First-principles data

According to rev-vdW-DF2, H at a subsurface interstitial site of the N-terminated ε-phase TaN(10-11) surface (9.5 H/nm² adlayer (8 per cell), weakest-bound atom placed in its most stable position 2.15 to 4.3 Å beneath the surface, all others adsorbed) (remark: this method missed its lab check on pure metals) has a ΔE relative to on-surface H of 0.83 eV.
According to LAK on r2SCAN geometries, AlP:Cd (F-43m, N_Cd = 7.6×10²⁰ cm⁻³, 3.12% of Al sites) (periodic neutral impurities, r2SCAN lattice of the undoped host, spin-orbit coupling neglected) (remark: not checked against measurements; its carriers are neither clearly free nor bound; the valence band edge is ill-defined) has a change in energy with doping of the lowest level arising from valence band edge splitting of -0.330 eV, a weight of the lowest split VBM level in the spectral function of 25 %, a dopant-induced energy shift of the second-lowest-lying state split from the valence-band edge of 0.187 eV and a spectral weight of the second-lowest sublevel of the split valence band edge of 72 %.
At the HSE06-D3(BJ)//r2SCAN+rVV10 level, the etch step (*Si)2(*SiCl)GeCl + HCl(g) → (*Si)(*SiCl)GeCl2 + *SiH (HCl breaking the Ge-Si back bond) on dimerized Si0.5Ge0.5(100)-(2×1) with all dimer atoms singly capped by chlorine (Ge site with initial bond lengths Ge-Cl 2.16 Å and Ge-Si 2.40, 2.41, 2.46 Å, breaking the 2.41 Å bond, 1.22 nm² cell) (remark: r2SCAN+rVV10 missed its lab check on barriers; a lower path may exist; one random arrangement of the alloy) shows an activation barrier relative to the adsorbed reactants of 2.04 eV, a saddle-point energy relative to the separated-reactant asymptote of 1.87 eV, a reverse activation energy of 1.50 eV and a largest energy rise from any state to a later one on the reaction profile (overall barrier) of 2.04 eV.
According to r2SCAN+rVV10, a 3-atom Nb cluster on graphene (unreacted with the surface) (remark: this method missed its lab check) has an energy difference between heaped or upright and flat-lying structures (former minus latter) of 1.11 eV.
At the hybrid DFT (HSE06) level, Be replacing Si next to Ga replacing Si in 4H-silicon carbide (space group P6_3mc) (4H host, 0 charge state, spin-1/2 center on two hexagonal Si sites, symmetry close to C1) (remark: not fully relaxed; probably depends on the cell's size) shows a net unpaired spin on all beryllium atoms combined of 0.03 electrons, a net unpaired spin on all carbon atoms combined of 0.95 electrons, a net unpaired spin on all gallium atoms combined of 0.00 electrons and a net unpaired spin on all silicon atoms combined of 0.02 electrons.
According to LAK on r2SCAN geometries, a Ga atom (bonded to 4 O at 1.80 to 1.89 Å) (the 2nd highest in coupling of 3 such) in a-In–Ga–Zn–O with cation ratio In:Ga:Zn = 1:1:2 (quenched sample no. 8, free of defects) (remark: such values missed their lab check; a learned potential made the glass) has a C_Q(⁷¹Ga) of -9.0 MHz.
At the DFT (LDA) level, a bilayer of H-WSTe (Te-W-S from the bottom) on H-WSTe (S-W-Te from the bottom) in AbA CbC stacking (sites labeled bottom to top, uppercase for anions and lowercase for cations) (remark: not checked against measurements) shows an E_VBM − E_vac (top side) of -5.967 eV and a conduction-band minimum (CBM) measured from the upper-surface vacuum level of -4.819 eV.
At the r2SCAN+rVV10 level, the reaction Pb* + F* + HI(g) → PbI* + HF(g) at a top Pb atom (originally bonded to 7 F) on β-PbF2(111) (1.35 nm² cell) (remark: not checked against measurements; may include a rearrangement of the surface) shows a reaction energy of ligand uptake of -0.75 eV.
According to LAK on r2SCAN geometries, an O atom (bonded to 4 Zn; 2.90 Å from the defect) at an O vacancy holding one H (charge +1; as H on metal; the missing O was bonded to 1 Ga and 2 Zn; nearest metals Zn at 1.8 Å, Ga at 1.8 Å, Ga at 2.8 Å, Zn at 2.9 Å and Zn at 3.4 Å) in amorphous In-Ga-Zn oxide (In:Ga:Zn = 1:3:6) (remark: such values missed their lab check; a learned potential made the glass; the sign means little, as η is near 1) has a nuclear quadrupole coupling constant C_Q of ¹⁷O of -2.72 MHz.
According to r2SCAN with HSE06 band edges, I replacing Se in cubic ordered Mg0.25Zn0.75Se (space group P-43m) (ordered structure, atoms exchanged with the bulk elements) (remark: not converged with the cell's size; not checked against measurements) has a defect formation energy E^f for a mid-gap Fermi level of 0.74 eV and a most stable charge state with the Fermi level at midgap of 1 e.
At the TASK level, H interstitial near SiO2 on both polar faces of Al0.25Ga0.75N (2.6 Å inside Al0.25Ga0.75N from interface 2, where its N face (000-1) meets SiO2, charge +1 geometry bonded to 1 N, charge -1 geometry bonded to 3 Al) (remark: one site in one model; shallow levels aren't counted; its depth differs with its charge) shows a preferred charge state in the p-type limit (Fermi level at the Al0.25Ga0.75N VBM) of 1 e and a stable charge state at the CBM of Al0.25Ga0.75N of -1 e.
According to DFT (r2SCAN), a Ga atom (bonded to 4 O; 3.06 Å from the defect) at an O vacancy (charge +2; the missing O was bonded to 3 Zn; nearest metals Zn at 1.8 Å, Zn at 1.9 Å, Ga at 3.0 Å, Ga at 3.1 Å and Ga at 3.2 Å) in gallium zinc oxide (amorphous, 1 Ga per 2 Zn) (remark: such values missed their lab check; a learned potential made the glass; includes a lasting rearrangement of the glass) has a C_Q(⁷¹Ga) of 11.4 MHz and a quadrupolar asymmetry parameter η_Q of 0.67.
According to r2SCAN ΔSCF, Pt replacing Si in beta-silicon nitride (space group P6_3/m) (charge -2, atom: Pt with 4 N at 1.92 to 2.34 Å and 1 Si at 2.42 Å, part of the defect) (remark: such values missed their lab check, which had only other elements; the ground state's spin is unsure) has a Pt 4f core-level binding energy shift relative to substitutional Pt on the Si site in charge state 0 of -3.09 eV, a Pt 4f BE shift due to initial-state effects, relative to the Pt-on-Si defect at q = 0 of -3.45 eV and a final-state contribution to the Pt 4f core-level shift relative to Pt on the Si site in charge state 0 of 0.36 eV.
According to optB88-vdW on rev-vdW-DF2 geometries, an ordered monolayer of the thiol C7H8S (R-SH → RS* + ½ H2, R = benzyl) on clean copper (100) surface (3.94 molecules/nm², 2 per cell) (remark: not checked against measurements; without the metal adatoms that real thiolates bind) has a ΔE_rxn per molecule (vs uncoated surface + gas, negative if favourable) of -1.96 eV.
At the PW6B95-D3(BJ)//ωB97X-D3(BJ) level, the gas-phase reaction HfCp2Cl2 + Si(OSiH3)3 → HfCp2Cl + SiCl(OSiH3)3 (second reactant: a molecular model of an E′ centre, which is a threefold Si with an unpaired electron; surface modeled: silica) (remark: not checked against measurements; strong spin-orbit coupling is left out) shows a ΔH_rxn at 298 K of -39.4 kJ mol⁻¹.
According to DFT (LDA), polar orthorhombic Hf0.5Zr0.5O2 (space group Pca2_1) with 3.12% of the cations replaced by Sr and 6.25% by Ta (stress-free, one Zr15Hf14Ta2SrO64 SQS, homogeneous ferroelectric reversal along the tetragonal-mediated path) (remark: the same calculation in r2SCAN+rVV10 missed its lab check; real films switch at far lower fields) has an intrinsic coercive field from the maximum slope of the switching path, forward of 12.8 MV/cm and a backward-switching intrinsic E_c, from the steepest gradient of the energy–polarization path of 13.2 MV/cm.